First-principles data

With r2SCAN meta-GGA, we obtain for a (010)-oriented surface of Gd2Si2O7 [P2_1/c] (d_slab = 16.5 Å) a maximum spin magnetic moment on a single atom of 6.921 μ_B.